First-principles data

With r²SCAN with HSE06 band edges, we obtain for the chromium interstitial in tetragonal barium titanate [P4mm] (remark: the perfect host is probably unstable at 0 K; a lower state may be missing; such peaks were too low in GaN) an emission peak if radiative (electron capture at charge +3) of 0.86 eV.